Computed values

Compound	Space group	Case	Theory	Lattice strain perpendicular to the (001) planes [%]
tetragonal Cu2CdGeSe4	-	(001) in-plane biaxial strain of -1%	r2SCAN	1.331
tetragonal U2OsC2	I4/mmm	(001) in-plane biaxial strain of +3.6%	PBEsol	-1.793
tetragonal Y2OsPt3Si4	P-4m2	(001) in-plane biaxial strain of +1.2%	r2SCAN	-1.149
CsSnBr3	P4/mbm	+3% biaxial strain in the (001) plane	HSE06	-1.329
tetragonal AgHg2GaTe4	I-42m	(001) in-plane biaxial strain of -2.25%	r2SCAN	2.986
tetragonal Co4Ni3Ga	I4/mmm	(001) in-plane biaxial strain of -0.5%	PBEsol	0.611
tetragonal YCu4Al2	I4/mmm	(001) in-plane biaxial strain of -3.6%	r2SCAN	1.728
tetragonal Nb3Au2	I4/mmm	(001) in-plane biaxial strain of +1%	r2SCAN	-0.929
InCuFe2S4	I-42m	-0.75% biaxial strain in the (001) plane	PBEsol	1.145
tetragonal LaCrCl2F4	I4/mmm	(001) in-plane biaxial strain of +1%	PBEsol	-0.181
tetragonal La2Pt2Pd4B	I4/mmm	(001) in-plane biaxial strain of +1%	r2SCAN	-1.192
tetragonal SrZnBiF	P4/nmm	(001) in-plane biaxial strain of +0.5%	r2SCAN	-0.552
tetragonal MnRh2In	P4/mmm	(001) in-plane biaxial strain of +2%	r2SCAN	-1.933
tetragonal Ti5MoCo4	P4/mmm	(001) in-plane biaxial strain of +1.5%	r2SCAN	-0.998
tetragonal LaAg2O4	I41/a	(001) in-plane biaxial strain of -1.5%	r2SCAN	1.177
tetragonal HfNi2Al5	I4/mmm	(001) in-plane biaxial strain of -4.5%	r2SCAN	3.340